First-principles data

1. amorphous SiO₂ with 4.1 F/nm², etch step (*O)2SiF2 + Cl2(g) → (*O)SiClF2 + *OCl (Cl2 breaking the Si-O back bond), four-coordinate silicon site, initial bond distances 1.56 and 1.58 Å to fluorine, 1.60 and 1.61 Å to oxygen, 1.45 nm² cell: r2SCAN+rVV10 (remark: one patch of a glass that a learned potential made; one site of one small amorphous model; the surface is metastable, as it has a lower form) equilibrium length of the newly formed Si-Cl bond in the optimized product structure 2.00 Å, equilibrium length of the newly formed O-Cl bond in the optimized product structure 1.68 Å